{"formula": "Ge3Mo5Si3Ti5", "sg": "#8", "case": "neutral V_{Si} defect (next to 1 Ge, 5 Mo and 3 Ti), 32-atom supercell", "xc": "DFT (PBEsol)", "DOS near E_F (about ±0.4 eV) [states/eV per atom]": 0.588}
{"formula": "S3Ti2", "sg": "#163", "xc": "r2SCAN meta-GGA", "DOS near E_F (about ±0.4 eV) [states/eV per atom]": 0.605}
{"formula": "rutile O2Ru", "case": "Br_{O} defect, site fraction 1/16", "xc": "optB88-vdW", "DOS near E_F (about ±0.4 eV) [states/eV per atom]": 0.673}
{"formula": "InNb2", "sg": "#139", "case": "vanadium incorporated on the niobium sublattice, site fraction 1/18", "xc": "r2SCAN meta-GGA", "DOS near E_F (about ±0.4 eV) [states/eV per atom]": 0.811}
{"formula": "PtSi2", "sg": "Fm-3m", "xc": "r2SCAN meta-GGA", "DOS near E_F (about ±0.4 eV) [states/eV per atom]": 0.274}
{"formula": "Ca2InRh4Sb3", "sg": "#115", "case": "neutral V_{Sb} defect (4-fold site), 30-atom supercell", "xc": "r2SCAN+SOC", "DOS near E_F (about ±0.4 eV) [states/eV per atom]": 0.565}
{"formula": "CNNbTa", "sg": "#156", "case": "Cl_{N} defect (site 3 of 3), site fraction 1/12", "xc": "r2SCAN+D3(BJ)-ATM", "DOS near E_F (about ±0.4 eV) [states/eV per atom]": 0.356}
{"formula": "ordered TaW0.5Mo0.5", "sg": "#216", "case": "neutral V_{W} defect, 32-atom supercell", "xc": "AM05", "DOS near E_F (about ±0.4 eV) [states/eV per atom]": 0.822}
{"formula": "MgMnSc2", "sg": "#123", "case": "neutral Sc_{Mg} defect, 32-atom supercell", "xc": "HSE06 hybrid DFT", "DOS near E_F (about ±0.4 eV) [states/eV per atom]": 0.647, "electron spin polarization in an energy window around E_F [%]": -21.27, "largest local spin magnetic moment μ_spin [Bohr magnetons]": 3.866}
{"formula": "Ti2NbRu6Al3", "sg": "C2/m", "case": "neutral Al-on-Ti antisite, 24-atom cell", "xc": "HSE12", "DOS near E_F (about ±0.4 eV) [states/eV per atom]": 0.333}
{"formula": "half-Heusler MgNiSb", "case": "Cd_{Mg} defect, x_Cd = 25%", "xc": "DFT (PBEsol)", "DOS near E_F (about ±0.4 eV) [states/eV per atom]": 0.488}
{"formula": "BaLa5Sb6", "sg": "#12", "xc": "HSE06 hybrid DFT", "DOS near E_F (about ±0.4 eV) [states/eV per atom]": 0.413}